Simulation summary

We ran rev-vdW-DF2 on Fe substituting for Mn in CrMnAs (P4/nmm) (1 in 8) and found that its electronic density of states near the Fermi level (within about 0.4 eV) is 0.975 states/eV per atom, its net spin magnetization integrated over the cell is 0.034 μB and its largest on-site spin moment is 2.604 μB.
We ran DFT (PBEsol) on YbRu2P2 (I4/mmm) and found that its electronic density of states near the Fermi level (within about 0.4 eV) is 1.967 states/eV per atom.
When Co₄Pd₃Ni₃ (Cm) is calculated with r2SCAN+rVV10, the electronic density of states near the Fermi level (within about 0.4 eV) is 0.971 states/eV per atom, the degree of spin polarisation around E_F is -72.54 % and the largest on-site spin moment is 2.114 μB.
We ran DFT-LDA on a neutral vacancy on the Nb sublattice (site 1 of 2) in Nb₂Mo₄IrAl (Pm) (32-atom cell) and found that its electronic density of states near the Fermi level (within about 0.4 eV) is 0.938 states/eV per atom.
We ran DFT (PBEsol) on a neutral Zn vacancy in Mg5ZnIn2 (C2/m) (32-atom cell) and found that its electronic density of states near the Fermi level (within about 0.4 eV) is 0.381 states/eV per atom.
When a neutral vacancy on the Sc sublattice in ScNi₄Cu (F4̄3m) (24-atom cell) is calculated with DFT-LDA, the electronic density of states near the Fermi level (within about 0.4 eV) is 1.055 states/eV per atom.
When W substituting for As in Cu3AsS4 (P-43m) (1 in 4) is calculated with DFT-LDA, the electronic density of states near the Fermi level (within about 0.4 eV) is 0.286 states/eV per atom.
We ran r2SCAN+D3(BJ)-ATM+SOC on Sr₃Pd₃Si (P1̄) and found that its electronic density of states near the Fermi level (within about 0.4 eV) is 0.435 states/eV per atom.
When Sc substituting for Ti in Ti3Sn (Pm-3m) (4.17% Sc) is calculated with r2SCAN+D3(BJ)-ATM, the electronic density of states near the Fermi level (within about 0.4 eV) is 1.313 states/eV per atom.
We ran HSE06 hybrid DFT on a neutral vacancy on the Ag sublattice (next to 10 Ag and 2 Pd) in PdAg₈ (I4/mmm) (27-atom cell) and found that its electronic density of states near the Fermi level (within about 0.4 eV) is 0.202 states/eV per atom.
We ran r2SCAN meta-GGA on MnCuO₂ (I4₁22) (remark: doubtful) and found that its electronic density of states near the Fermi level (within about 0.4 eV) is 0.470 states/eV per atom and its degree of spin polarisation around E_F is -46.97 %.
We ran rev-vdW-DF2 on a neutral vacancy on the Zr sublattice (7-fold site) in Zr₅Pb₃Sb (P6₃/mcm) (36-atom cell) and found that its electronic density of states near the Fermi level (within about 0.4 eV) is 0.619 states/eV per atom.
When L1₂-ordered Pt₃Ag is calculated with SG4, the electronic density of states near the Fermi level (within about 0.4 eV) is 0.869 states/eV per atom.
We ran r2SCAN+D3(BJ)-ATM on a substitutional La impurity at the Y site (next to 3 Ca, 12 Mg and 1 Y) in CaMg₈Y₃ (P3m1) (1 in 9) and found that its electronic density of states near the Fermi level (within about 0.4 eV) is 0.854 states/eV per atom.
We ran DFT (PBEsol) on a neutral Sn antisite on the Pd site in PdCuSn (I4/mmm) (30-atom cell) and found that its electronic density of states near the Fermi level (within about 0.4 eV) is 0.330 states/eV per atom.
We ran vdW-DF2 on a substitutional Fe impurity at the Ga site (3-fold site) in Sr₆Ga₅N (R3̄c) (1 in 10) and found that its electronic density of states near the Fermi level (within about 0.4 eV) is 0.494 states/eV per atom, its degree of spin polarisation around E_F is -21.91 %, its net spin magnetization integrated over the cell is 2.094 μB and its largest on-site spin moment is 2.739 μB.
We ran DFT (PBEsol) on a neutral Ge-on-Nb antisite in Nb2Mn3Ge (R-3m) (24-atom cell) and found that its electronic density of states near the Fermi level (within about 0.4 eV) is 1.059 states/eV per atom, its degree of spin polarisation around E_F is 40.81 % and its largest on-site spin moment is 1.039 μB.
We ran OFR2 on ScPd₅Te (P4/mmm) and found that its electronic density of states near the Fermi level (within about 0.4 eV) is 0.373 states/eV per atom.
When CaPt₄Al₆ (P6̄m2) is calculated with r2SCAN+SOC, the electronic density of states near the Fermi level (within about 0.4 eV) is 0.348 states/eV per atom.
When TaNi₂Te₃ (P2₁/m) is calculated with rVV10, the electronic density of states near the Fermi level (within about 0.4 eV) is 0.600 states/eV per atom.
When a neutral Si vacancy (site 8 of 15) in SnSi15 (P3m1) (64-atom cell) is calculated with HSE06 hybrid DFT, the electronic density of states near the Fermi level (within about 0.4 eV) is 0.062 states/eV per atom.
When a neutral Zn interstitial in ZnIn5Te8 (C2) (28-atom cell) is calculated with r2SCAN meta-GGA (remark: doubtful: a reported test of magnetic order or of stability may not show what is said of it), the electronic density of states near the Fermi level (within about 0.4 eV) is 0.106 states/eV per atom.
We ran GAM on V₁₃Pd₃ (Amm2) and found that its electronic density of states near the Fermi level (within about 0.4 eV) is 1.098 states/eV per atom.
When ordered Ta₀.₅Nb₀.₅Fe₃ (P4/mmm) is calculated with OFR2, the electronic density of states near the Fermi level (within about 0.4 eV) is 0.972 states/eV per atom, the degree of spin polarisation around E_F is -31.57 % and the largest on-site spin moment is 1.119 μB.
When KPtF₆ (R3̄m) is calculated with DFT (PBEsol), the electronic density of states near the Fermi level (within about 0.4 eV) is 0.925 states/eV per atom.
When a neutral Ca antisite on the Au site (next to 10 Au and 2 Ca) in CaAu₇ (Fm3̄m) (32-atom cell) is calculated with r2SCAN meta-GGA, the electronic density of states near the Fermi level (within about 0.4 eV) is 0.306 states/eV per atom.
When Sc₄Zr₂Al₂SiC (I4/mmm) is calculated with DFT (PBEsol), the electronic density of states near the Fermi level (within about 0.4 eV) is 0.464 states/eV per atom, the arithmetic mean of the Voigt and Reuss shear moduli is 57.63 GPa, the Hill Young's modulus E_H is 143.3 GPa, the max. Γ phonon freq. (computed cell) is 597.3 cm-1, the ΔE_mix vs. P4/mmm Sc₂ZrAlC and P4/mmm Sc₂ZrAlSi is -5.383 meV atom⁻¹ and the Hill-averaged Poisson ratio is 0.243.
When NiAs-type AlP (P63/mmc) is calculated with DFT (PBEsol) (remark: doubtful), the electronic density of states near the Fermi level (within about 0.4 eV) is 0.196 states/eV per atom.
We ran DFT (PBEsol) on a neutral Ta antisite on the Hf site in Hf₃Zr₃TaN₈ (R3̄m) (30-atom cell) and found that its electronic density of states near the Fermi level (within about 0.4 eV) is 0.304 states/eV per atom.
When a substitutional Zn impurity at the Mn site (site 1 of 2) in Mn₂FeCoN₄ (I4̄) (1 in 8) is calculated with HSE06 hybrid DFT, the electronic density of states near the Fermi level (within about 0.4 eV) is 0.305 states/eV per atom.
When a substitutional Mg impurity at the Ti site (next to 1 Al, 12 Fe and 3 Ti) in Ti₃Fe₈Al (P3m1) (1 in 9) is calculated with DFT (PBEsol), the electronic density of states near the Fermi level (within about 0.4 eV) is 1.117 states/eV per atom, the degree of spin polarisation around E_F is -3.48 %, the net spin magnetization integrated over the cell is 22.82 μB and the largest on-site spin moment is 1.356 μB.
We ran DFT (PBEsol) on a substitutional Be impurity at the Cu site (5-fold site) in mcbirneyite (Cu₃V₂O₈) (1 in 6) (remark: doubtful: the moment doesn't fit the electron count, so bands are partly filled on this k-mesh) and found that its electronic density of states near the Fermi level (within about 0.4 eV) is 0.282 states/eV per atom, its degree of spin polarisation around E_F is -34.04 %, its net spin magnetization integrated over the cell is 2.67 μB and its largest on-site spin moment is 0.530 μB.